We ran HSE06, with the vacuum from r²SCAN+rVV10 on the rhombohedral K2Mg(CO3)2(0001) surface (space group No. 166) and found that its ionization energy (HSE06) is 4.51 eV and its HSE06 electron affinity of the most stable surface is -1.74 eV. When the trigonal Sc2O2Se(01-11) surface (space group No. 164) is calculated with HSE06, with the vacuum from r²SCAN, the ionization energy (HSE06) is 5.29 eV and the electron affinity χ calculated with HSE06 is 3.18 eV. When γ-Li3BN2 is calculated with r²SCAN (on a learned potential's structures, which DFT didn't relax again where its forces were small, with any size correction from that potential's own relaxations), the 3D percolation barrier for vacancy-mediated Li migration is 0.41 eV. We ran r²SCAN+rVV10 on orthorhombic Lu2HgS4 (space group No. 62) and found that its mass density is 6.85 g/cm^3, its energy above the lowest-energy combination of other phases is 34 meV atom⁻¹ and its cohesive energy E_c is 4.88 eV per atom.